Calculated properties

According to PBE+D3(BJ), In3GaSe2S2 in P3m1 has a lattice constant a of 3.879 Å and a lattice constant c of 16.26 Å.
At the PET-OMat-S (machine-learned potential) level, MnFe2Ni3 in Pmmm shows a shear modulus (Hill average) of 62.57 GPa and a Young's modulus (Hill average) of 154.5 GPa.
According to DFT-r2SCAN, the (100) face of NbO2 in C2/m (18.4 Å thin film) has a mean distance to the nearest neighbour of 1.920 Å, a distance between the film's outermost nuclei of 18.06 Å and a shortest distance between two atoms of 1.778 Å.
According to r²SCAN+rVV10, BiVC2 in P3m1 has a density of states within about 0.4 eV of the Fermi level of 0.452 states/eV per atom.
According to DFT-PBEsol, a neutral Cu vacancy (site 1 of 2) in ScCu3In2O6 in C2/m (36-atom cell, from the pure elements) has a formation energy of 1.14 eV.
According to DFT-PBEsol, the (110) face of TaNiSi in F-43m (9.9 Å thin film) has a surface energy of 2.05 J/m².
At the DFT-PBE level, a sheet of Sc2SeTeS (remark: doubtful) shows an electron affinity of 5.08 eV.
At the PBE+D3(BJ) level, a neutral In-on-Ga antisite (In_{Ga}) (site 2 of 2) in In3GaN4 in Pm (32-atom supercell, referenced to the pure elements) (remark: doubtful: it includes the strain energy of another functional's geometry) shows a formation energy of 0.83 eV.
According to PBE0@PBE, CaCd2C3N6 in C2/m has a calculated band gap of 4.59 eV.
According to DFT-PBEsol, the (001) surface of GaTa4Se8 in F-43m (10.3 Å film) has a density of states within about 0.2 eV of the Fermi level of 0.355 states/eV per atom.
At the DFT-r2SCAN level, the (001) surface of Li2HOI in Pnma (13.2 Å film) (remark: doubtful: it includes the strain energy of another functional's geometry) shows a surface energy of 0.23 J/m².
At the MACE-MPA-0 (machine-learned potential) level, the (11-20) surface of In2AlSb3 in P3m1 (6.8 Å film) shows a surface energy of 0.41 J/m².
When bulk AlCu (body-centered orthorhombic) is measured, the band gap is 0 eV (metallic, no gap). At the DFT-PBEsol level, the (010) surface of AlCu in P21/m (8.1 Å film) shows a calculated band gap of 0.00 eV.
According to DFT-PBE, the (110) surface of TiWGe2Si2 in F222 (4.1 Å film) has a density of states within about 0.2 eV of the Fermi level of 0.548 states/eV per atom.
At the DFT-HSE06 level, the (11-20) face of GaAl2P3 in P3m1 (9.7 Å thin film) shows an electron affinity of 4.43 eV.
At the PET-OMAD-S (machine-learned potential) level, the (010) surface of InGa2As3 in Cmc21 (10.6 Å film) shows a surface energy of 0.53 J/m².